First-principles data

Calculations on an O atom (bonded to 2 In and 2 Zn; 3.19 Å from the defect) at an O vacancy holding one H (charge -1; as H on metal; the missing O was bonded to 2 In and 2 Zn; nearest metals In at 2.0 Å, Zn at 2.0 Å, In at 2.5 Å, Zn at 2.8 Å and Ga at 3.6 Å) in amorphous InGaZnO4 with r2SCAN (remark: not checked against measurements; a learned potential made the glass; it may ionize in a larger cell; metals trap two of the electrons, and in HSE06 such forms are almost never as stable as charge +1; without the cell's charged background, about 0.2 eV higher per unit of positive charge; with the core hole its sign may differ) yield an initial-state O 1s core-level binding energy shift relative to the O average in the defect-free film of -0.24 eV and an initial-state O 1s core-level shift (CLS) from the same atom's binding energy in the pristine structure of 0.14 eV.